| Compound | Symmetry | System | Functional | Remark | Result |
|---|---|---|---|---|---|
| rock salt rubidium fluoride | Fm-3m | +1% strain applied along the [001] axis | vdW-DF-C09 | doubtful | hole effective mass (harmonic mean over directions) 2.658 m_e |
| C7H4BrNS | P21 | under 3 GPa pressure | r2SCAN+D3(BJ) | - | hole effective mass (harmonic mean over directions) 2.141 m_e |
| Zn2SiTe4 | I-42m | - | HSE06 | doubtful | hole effective mass (harmonic mean over directions) 1.019 m_e |
| C16H10ZnN4S4 | C2 | - | LDA | - | hole effective mass (harmonic mean over directions) 4.278 m_e |
| C12H18Cd2Cl4N6Se2 | P-1 | - | vdW-DF3-opt2 | doubtful | hole effective mass (harmonic mean over directions) 2.913 m_e |
| CaN6 | Fddd | -2.4% biaxial strain in the (100) plane | HSE06 | doubtful | hole effective mass (harmonic mean over directions) 3.504 m_e |
| PbMg4S3Se2 | Imm2 | lattice parameters set to PbCd4S3Se2 values | PBEsol | - | hole effective mass (harmonic mean over directions) 2.541 m_e |
| POBr3 | Pmn21 | - | HSE06+D3 | doubtful | hole effective mass (harmonic mean over directions) 2.208 m_e |
| C11H20N2Se3 | P1 | - | r2SCAN+D3(BJ) | doubtful | hole effective mass (harmonic mean over directions) 5.455 m_e |
| hafnium zirconium selenide (HfZr2Se6) | P-31c | biaxially strained by +1% in the (0001) plane | GLLB-SC | - | hole effective mass (harmonic mean over directions) 0.585 m_e |
| BaSi4O9 | C2 | - | AM05 | doubtful | hole effective mass (harmonic mean over directions) 2.077 m_e |
| magnesium niobium oxide (Mg2Nb2O7) | C2/m | - | SOGGA | - | hole effective mass (harmonic mean over directions) 1.507 m_e; median energy of optical transitions 7.747 eV |